First-principles data

Calculations on IrPtNi4Al6 in I4mm with r²SCAN yield an electronic DOS in a window of about ±0.4 eV centered on the Fermi energy of 0.413 states/eV per atom, a Voigt–Reuss–Hill shear modulus of 66.63 GPa, an E_Hill of 179.1 GPa, an elastic constant C11 of 326.7 GPa, an elastic constant C12 of 78.17 GPa and an elastic constant C13 of 167.1 GPa.

Calculations on InNbO4 in P2/c (+1.6% uniaxial strain along [100]) with r²SCAN (remark: doubtful) yield an average electron effective mass of 1.12 m_e.

With HSE, we obtain for MgZnBiSbN4 in Pc (remark: doubtful: the k-points may have missed a band edge, or a crossing of bands) a calculated lowest direct band-gap energy E_dir of 2.301 eV.

With r²SCAN, we obtain for Bi2AlS4I in C2/m a lattice parameter a of 12.16 Å, a lattice parameter b of 3.832 Å, a length of lattice vector c of 10.22 Å, a density of 5.494 g/cm^3, a mean nearest-neighbour (NN) spacing of 2.609 Å and an interaxial angle β in the conventional cell of 117.2 deg.

Calculations on Ce2Se2BrCl in P-4m2 (uniaxial [001] strain of -2%) with GGA-PBEsol yield a lattice parameter a of 4.345 Å, a length of lattice vector c of 7.629 Å, a density of 6.380 g/cm^3, a mean nearest-neighbour (NN) spacing of 2.910 Å, a shortest center-to-vertex distance in the Se coordination polyhedron of 2.874 Å and a first-shell Se bond distance (max.) of 3.783 Å.

Calculations on CH7P7S4 in Pc with r²SCAN+D3(BJ) yield an average electron effective mass of 2.06 m_e.

With r²SCAN, we obtain for TiGe2O6 in P-31m a θ_D from the mean sound velocity of 798.6 K.

Calculations on Nb3W3Ga2 in R32 with DFT-LDA yield an electronic DOS in a window of about ±0.2 eV centered on the Fermi energy of 1.015 states/eV per atom.